| compound | space group | case | theory | remark | net unpaired spin inside the atomic Voronoi polyhedron [electrons] |
|---|---|---|---|---|---|
| zinc-blende GaP | F-43m, No. 216 | hydrogen in an interstitial position, charge 0, spin 1/2, about C3v symmetry, nucleus: P with 1 H at 1.50 Å and 4 Ga at 2.38 to 2.63 Å, 2.63 Å from the atom with the most spin | DD-PBE0 on HSE06 geometries | this charge is never the stable one | 0.087 |
| baddeleyite-type HfO2 | - | defect pair of carbon substituting for oxygen and silicon substituting for hafnium, charge +1, spin 1/2, on the O site with 4 Hf at a mean 2.20 Å, about C1 symmetry, nucleus: Hf with 7 O at 2.02 to 2.30 Å, 3.19 Å from the atom with the most spin | r²SCAN on HSE06 geometries | this charge is never the stable one | 0.007 |
| diamond cubic Si | - | niobium in an interstitial position, charge +1, spin 1, about C3v symmetry, nucleus: Si with 4 Si at 2.35 to 2.44 Å and 1 Nb at 2.75 Å, 2.75 Å from the atom with the most spin, mean of 3 alike | r²SCAN on HSE06 geometries | sensitive to the k-mesh | 0.120 |
| quartz (SiO2) | P3_221, No. 154 | defect pair of carbon substituting for silicon and an oxygen interstitial, charge -1, spin 1/2, about C1 symmetry, nucleus: Si with 5 O at 1.64 to 1.84 Å, 1.64 Å from the atom with the most spin | DD-PBE0 on HSE06 geometries | this charge is never the stable one | -0.018 |
| β-Si3N4 | - | platinum substituting for silicon, charge -1, spin 1/2, about C1 symmetry, nucleus: Si with 4 N at 1.65 to 1.75 Å, 3.09 Å from the atom with the most spin | PBEsol on HSE06 geometries | - | 0.002 |
| Si2N2O | Cmc21 | C on N's site next to a vacancy of O, charge +2, spin 1/2, about C1 symmetry, nucleus: Si with 1 O at 1.62 Å, 2 N at 1.72 Å and 1 C at 1.81 Å, 1.81 Å from the atom with the most spin | PBEsol on HSE06 geometries | - | 0.014 |
| C | Fd-3m | B on C's site next to a vacancy of C, charge -1, spin 1, about C3v symmetry, nucleus: C with 3 C at 1.50 to 1.51 Å, with the most spin, mean of 3 alike | r²SCAN on HSE06 geometries | - | 0.547 |
| 4H-SiC | P6_3mc, No. 186 | defect pair of phosphorus substituting for silicon and hydrogen in an interstitial position, 4H polytype, charge +1, spin 1/2, on the hexagonal site of Si, about C3v symmetry, nucleus: C with 4 Si at 1.87 to 1.90 Å, 3.55 Å from the atom with the most spin, mean of 3 alike | r²SCAN on HSE06 geometries | this charge is never the stable one | 0.000 |
| zinc-blende GaAs | F-43m | Ga on As's site, charge -1, spin 1/2, about C3v symmetry, nucleus: Ga with 1 Ga at 2.39 Å and 3 As at 2.46 to 2.50 Å, 2.39 Å from the atom with the most spin, mean of 3 alike | PBEsol on HSE06 geometries | - | 0.021 |
| HfSiO4 | I4_1/amd, No. 141 | defect pair of nitrogen substituting for oxygen and an oxygen vacancy defect, charge 0, spin 1/2, about Cs symmetry, nucleus: Hf with 6 O at 2.05 to 2.26 Å and 1 N at 2.11 Å, 3.05 Å from the atom with the most spin | DD-PBE0 on HSE06 geometries | this charge is never the stable one | 0.034 |
| zinc-blende SiGe | F-43m, No. 216 | iron in an interstitial position, an ordered alloy, charge 0, spin 1, about Td symmetry, nucleus: Ge with 4 Si at 2.40 Å, 4.8 Å from the atom with the most spin, mean of 4 alike | PBEsol on HSE06 geometries | - | 0.001 |
| wurtzite GaN | P6_3mc, No. 186 | copper substituting for gallium, charge 0, spin 1, about Cs symmetry, nucleus: Ga with 4 N at 1.94 to 1.96 Å, 3.23 Å from the atom with the most spin | r²SCAN on HSE06 geometries | - | 0.002 |
| MgO | Fm-3m | C on O's site, charge +1, spin 3/2, about Oh symmetry, nucleus: C with 6 Mg at 2.25 Å, part of the defect and with the most spin | r²SCAN on HSE06 geometries | - | 2.178 |